DFT results

* cubic CoIr₇ (space group Fm3̄m): DFT (r2SCAN) reflectance at a wavelength of 450 nm 74 %, reflectance at a wavelength of 550 nm 72 %, reflectance at a wavelength of 633 nm 74 %, reflectance at a wavelength of 650 nm 74 %
* cubic CrMnRuGe (space group F4̄3m): DFT (r2SCAN) reflectance at a wavelength of 450 nm 45 %, reflectance at a wavelength of 550 nm 48 %, reflectance at a wavelength of 633 nm 48 %, reflectance at a wavelength of 650 nm 48 %
* monoclinic Ca₂Pt₂In₃Sn (space group Cm): DFT (r2SCAN) reflectance at a wavelength of 450 nm 53 %, reflectance at a wavelength of 550 nm 49 %, reflectance at a wavelength of 633 nm 52 %, reflectance at a wavelength of 650 nm 52 %
* ScNiSn (space group Pnma): DFT (r2SCAN) reflectance at a wavelength of 450 nm 44 %, reflectance at a wavelength of 550 nm 46 %, reflectance at a wavelength of 633 nm 47 %, reflectance at a wavelength of 650 nm 47 %
* rhombohedral ordered Y₂ZnIn₀.₅Al₀.₅ (space group R3̄m): DFT (r2SCAN) reflectance at a wavelength of 450 nm 55 %, reflectance at a wavelength of 550 nm 55 %, reflectance at a wavelength of 633 nm 55 %, reflectance at a wavelength of 650 nm 54 %
* hexagonal ScRuGa (space group P6̄2m): DFT (r2SCAN) reflectance at a wavelength of 450 nm 47 %, reflectance at a wavelength of 550 nm 51 %, reflectance at a wavelength of 633 nm 58 %, reflectance at a wavelength of 650 nm 58 %
* tetragonal ordered BaZn₂Ge₁.₅Si₀.₅ (space group P4̄m2): DFT (r2SCAN) reflectance at a wavelength of 450 nm 54 %, reflectance at a wavelength of 550 nm 50 %, reflectance at a wavelength of 633 nm 46 %, reflectance at a wavelength of 650 nm 45 %
* tetragonal Mg₆ZnCrO₈ (space group P4/mmm): r2SCAN+U reflectance at a wavelength of 450 nm 7 %, reflectance at a wavelength of 550 nm 5 %, reflectance at a wavelength of 633 nm 4 %, reflectance at a wavelength of 650 nm 4 %
* monoclinic Ca₂IrSn₂ (space group C2/m): DFT (r2SCAN) reflectance at a wavelength of 450 nm 46 %, reflectance at a wavelength of 550 nm 42 %, reflectance at a wavelength of 633 nm 43 %, reflectance at a wavelength of 650 nm 43 %
* orthorhombic Fe₅Ga (space group Cmmm): DFT (r2SCAN) reflectance at a wavelength of 450 nm 50 %, reflectance at a wavelength of 550 nm 53 %, reflectance at a wavelength of 633 nm 55 %, reflectance at a wavelength of 650 nm 56 %
* KIr4O8 (space group I4/m): DFT (r2SCAN) reflectance at a wavelength of 450 nm 15 %, reflectance at a wavelength of 550 nm 14 %, reflectance at a wavelength of 633 nm 25 %, reflectance at a wavelength of 650 nm 28 %
* Mg2Ag4Zn3 (space group C2/m): DFT (r2SCAN) reflectance at a wavelength of 450 nm 65 %, reflectance at a wavelength of 550 nm 57 %, reflectance at a wavelength of 633 nm 71 %, reflectance at a wavelength of 650 nm 73 %
* Cu3Au4Al2 (space group C2/m): DFT (r2SCAN) reflectance at a wavelength of 450 nm 53 %, reflectance at a wavelength of 550 nm 64 %, reflectance at a wavelength of 633 nm 72 %, reflectance at a wavelength of 650 nm 75 %
* orthorhombic Ba₃Pd₃Ga₈ (space group Immm): DFT (r2SCAN) reflectance at a wavelength of 450 nm 52 %, reflectance at a wavelength of 550 nm 57 %, reflectance at a wavelength of 633 nm 57 %, reflectance at a wavelength of 650 nm 56 %
* tetragonal Zr₈Bi (space group I4/mmm): DFT (r2SCAN) reflectance at a wavelength of 450 nm 53 %, reflectance at a wavelength of 550 nm 58 %, reflectance at a wavelength of 633 nm 59 %, reflectance at a wavelength of 650 nm 59 %
* tetragonal La₄YCu₅ (space group P4/mmm): DFT (r2SCAN) reflectance at a wavelength of 450 nm 53 %, reflectance at a wavelength of 550 nm 47 %, reflectance at a wavelength of 633 nm 49 %, reflectance at a wavelength of 650 nm 51 %
* orthorhombic Cu₃SF₂ (space group Imm2): DFT (r2SCAN) reflectance at a wavelength of 450 nm 18 %, reflectance at a wavelength of 550 nm 27 %, reflectance at a wavelength of 633 nm 34 %, reflectance at a wavelength of 650 nm 36 %
* monoclinic ScPt₂Si₂ (space group C2/m): DFT (r2SCAN) reflectance at a wavelength of 450 nm 43 %, reflectance at a wavelength of 550 nm 47 %, reflectance at a wavelength of 633 nm 51 %, reflectance at a wavelength of 650 nm 52 %
* orthorhombic ErNiGa (space group Pnma): DFT (r2SCAN) reflectance at a wavelength of 450 nm 47 %, reflectance at a wavelength of 550 nm 54 %, reflectance at a wavelength of 633 nm 57 %, reflectance at a wavelength of 650 nm 57 %
* tetragonal Ti₅Fe₄Ga (space group P4/mmm): DFT (r2SCAN) reflectance at a wavelength of 450 nm 48 %, reflectance at a wavelength of 550 nm 49 %, reflectance at a wavelength of 633 nm 53 %, reflectance at a wavelength of 650 nm 53 %
* rhombohedral Ca₄Te₃ (space group R3̄m): r2SCAN+rVV10 reflectance at a wavelength of 450 nm 18 %, reflectance at a wavelength of 550 nm 24 %, reflectance at a wavelength of 633 nm 19 %, reflectance at a wavelength of 650 nm 19 %
* tetragonal DyIrSi₃ (space group I4mm): DFT (r2SCAN) reflectance at a wavelength of 450 nm 54 %, reflectance at a wavelength of 550 nm 53 %, reflectance at a wavelength of 633 nm 56 %, reflectance at a wavelength of 650 nm 56 %
* SmOs4B4 (space group P42/n): DFT (r2SCAN) reflectance at a wavelength of 450 nm 47 %, reflectance at a wavelength of 550 nm 48 %, reflectance at a wavelength of 633 nm 48 %, reflectance at a wavelength of 650 nm 47 %
* La5YIn6 (space group Immm): DFT (r2SCAN) reflectance at a wavelength of 450 nm 59 %, reflectance at a wavelength of 550 nm 61 %, reflectance at a wavelength of 633 nm 59 %, reflectance at a wavelength of 650 nm 59 %
* ScZr2NiCu2Al3 (space group Amm2): DFT (r2SCAN) reflectance at a wavelength of 450 nm 53 %, reflectance at a wavelength of 550 nm 51 %, reflectance at a wavelength of 633 nm 53 %, reflectance at a wavelength of 650 nm 54 %
* hexagonal Mg₂NiAs₂ (space group P6₃/mmc): DFT (r2SCAN) reflectance at a wavelength of 450 nm 42 %, reflectance at a wavelength of 550 nm 40 %, reflectance at a wavelength of 633 nm 42 %, reflectance at a wavelength of 650 nm 44 %
* orthorhombic TiTa₃W₄ (space group Immm): DFT (r2SCAN) reflectance at a wavelength of 450 nm 51 %, reflectance at a wavelength of 550 nm 53 %, reflectance at a wavelength of 633 nm 55 %, reflectance at a wavelength of 650 nm 55 %
* LaPd4Sn12 (space group Im-3): DFT (r2SCAN) reflectance at a wavelength of 450 nm 66 %, reflectance at a wavelength of 550 nm 67 %, reflectance at a wavelength of 633 nm 65 %, reflectance at a wavelength of 650 nm 65 %
* Hf5Sn3O (space group P63/mcm): DFT (r2SCAN) reflectance at a wavelength of 450 nm 46 %, reflectance at a wavelength of 550 nm 50 %, reflectance at a wavelength of 633 nm 49 %, reflectance at a wavelength of 650 nm 48 %
* tetragonal BaPd₃As (space group P4/nmm): DFT (r2SCAN) reflectance at a wavelength of 450 nm 37 %, reflectance at a wavelength of 550 nm 49 %, reflectance at a wavelength of 633 nm 50 %, reflectance at a wavelength of 650 nm 50 %
* orthorhombic YFeC (space group Imma): DFT (r2SCAN) reflectance at a wavelength of 450 nm 42 %, reflectance at a wavelength of 550 nm 40 %, reflectance at a wavelength of 633 nm 43 %, reflectance at a wavelength of 650 nm 45 %
* orthorhombic Ni₆GeSb (space group Pmm2): DFT (r2SCAN) reflectance at a wavelength of 450 nm 43 %, reflectance at a wavelength of 550 nm 53 %, reflectance at a wavelength of 633 nm 58 %, reflectance at a wavelength of 650 nm 60 %